Simulation summary

Crystal & Space group & Functional & Remark & Mixing enthalpy with respect to I41/a CaWO4 and I41/a CaMoO4 [meV per atom] \\
\hline
Ca2MoWO8 & I-4 & DFT (PBEsol) & doubtful: it includes the strain energy of another functional's geometry & 0.221 \\